formula & system & functional & remark & result \\
\hline
TiI4 adsorbed on the CH3-precovered, Si-terminated C54-TiSi2(111) surface (8.8 CH3/nm²) & surface cell area 1.36 nm² & r²SCAN+rVV10//rev-vdW-DF2 & the same calculation in rev-vdW-DF2 missed its lab check on clean surfaces; the surface itself rearranges; an adsorbed state may be short-lived; may include a further rebuilding of the surface; it binds differently on the clean surface & ΔΔE_ads vs. clean surface (positive = weaker binding) 0.74 eV \\
reaction Ir(EtCp)(chd)* → Ir(EtCp)* + chd* on Ir(111) precovered with 5.6 NH per nm² & 1.61 nm² cell, chd: 1,3-cyclohexadiene & harmonic transition-state theory on optB88-vdW//rev-vdW-DF2 & the same calculation in rev-vdW-DF2 missed its lab check on clean surfaces' barriers; the surface itself rearranges; counts from the reactant's rearranged layer; the top may be too high, as its layer is in a higher form than the reactant's; the search may have missed a lower arrangement of the layer; DFT didn't follow the whole path; may be too fast, as any rise to the separated fragments isn't counted & log10 of the reactive sticking coefficient at 300 °C, neglecting site blocking by the layer -13.3 \\